Computed values

* MnCoGe [P-62m]: DFT (r2SCAN) absorptive part ε2 of the interband dielectric function averaged from 800 to 2500 nm 29
* MoRh2Pt2 [C2/m]: DFT (r2SCAN) absorptive part ε2 of the interband dielectric function averaged from 800 to 2500 nm 78
* TiNbZnSn [Pmmm]: DFT (r2SCAN) absorptive part ε2 of the interband dielectric function averaged from 800 to 2500 nm 36
* ZrSe [Pnma]: DFT (r2SCAN) absorptive part ε2 of the interband dielectric function averaged from 800 to 2500 nm 25
* Sc2Pt3Ge2 [Pbam]: DFT (r2SCAN) absorptive part ε2 of the interband dielectric function averaged from 800 to 2500 nm 15
* DyRh2B2C [I4/mmm]: DFT (r2SCAN) absorptive part ε2 of the interband dielectric function averaged from 800 to 2500 nm 23
* TaRh3Zn2 [Cmmm]: DFT (r2SCAN) absorptive part ε2 of the interband dielectric function averaged from 800 to 2500 nm 29
* Pd7AgGe2 [I4/mmm]: DFT (r2SCAN) absorptive part ε2 of the interband dielectric function averaged from 800 to 2500 nm 39
* Zr2OsSi2 [P4/mbm]: DFT (r2SCAN) absorptive part ε2 of the interband dielectric function averaged from 800 to 2500 nm 24
* BaLaNi2Ge4 [Amm2]: DFT (r2SCAN) absorptive part ε2 of the interband dielectric function averaged from 800 to 2500 nm 23
* Rh2ZrAl [I4/mmm]: DFT (r2SCAN) absorptive part ε2 of the interband dielectric function averaged from 800 to 2500 nm 17
* Ba2Ir2Si2B [C2/m]: DFT (r2SCAN) absorptive part ε2 of the interband dielectric function averaged from 800 to 2500 nm 14
* La2Ru2In3 [P-1]: DFT (r2SCAN) absorptive part ε2 of the interband dielectric function averaged from 800 to 2500 nm 27
* NbCuZn [I4mm]: DFT (r2SCAN) absorptive part ε2 of the interband dielectric function averaged from 800 to 2500 nm 37
* Pd8Si2P [C2/m]: DFT (r2SCAN) absorptive part ε2 of the interband dielectric function averaged from 800 to 2500 nm 25
* YSi [Cmcm]: DFT (r2SCAN) absorptive part ε2 of the interband dielectric function averaged from 800 to 2500 nm 22
* LaMgRh2Si2 [P-3m1]: DFT (r2SCAN) absorptive part ε2 of the interband dielectric function averaged from 800 to 2500 nm 19
* CoPtO2 [R-3m]: r2SCAN+U absorptive part ε2 of the interband dielectric function averaged from 800 to 2500 nm 9.0
* Sr2Zn3InGe4 [P-4m2]: DFT (r2SCAN) absorptive part ε2 of the interband dielectric function averaged from 800 to 2500 nm 12
* Zr2WSi2 [P4/mbm]: DFT (r2SCAN) absorptive part ε2 of the interband dielectric function averaged from 800 to 2500 nm 37
* CaCo2Si3 [Cmcm]: DFT (r2SCAN) absorptive part ε2 of the interband dielectric function averaged from 800 to 2500 nm 29
* LaAu10Zn2 [Fmmm]: DFT (r2SCAN) absorptive part ε2 of the interband dielectric function averaged from 800 to 2500 nm 60
* CrSi [P4/nmm]: DFT (r2SCAN) absorptive part ε2 of the interband dielectric function averaged from 800 to 2500 nm 37
* TiV8W3 [P3m1]: DFT (r2SCAN) absorptive part ε2 of the interband dielectric function averaged from 800 to 2500 nm 47
* La3Pt7Au2 [R-3m]: DFT (r2SCAN) absorptive part ε2 of the interband dielectric function averaged from 800 to 2500 nm 46
* Ag2Au9In [P4/mmm]: DFT (r2SCAN) absorptive part ε2 of the interband dielectric function averaged from 800 to 2500 nm 21
* Hf5Ge3N [P6_3/mcm]: DFT (r2SCAN) absorptive part ε2 of the interband dielectric function averaged from 800 to 2500 nm 26
* Zr2NiPd3Al2 [P3m1]: DFT (r2SCAN) absorptive part ε2 of the interband dielectric function averaged from 800 to 2500 nm 22
* SrZrP2 [R-3m]: DFT (r2SCAN) absorptive part ε2 of the interband dielectric function averaged from 800 to 2500 nm 11
* BaAgAu10 [Pmmm]: DFT (r2SCAN) absorptive part ε2 of the interband dielectric function averaged from 800 to 2500 nm 32
* HfPd2Au [P4/mmm]: DFT (r2SCAN) absorptive part ε2 of the interband dielectric function averaged from 800 to 2500 nm 13
* FeRhIr4 [Pmmm]: DFT (r2SCAN) absorptive part ε2 of the interband dielectric function averaged from 800 to 2500 nm 97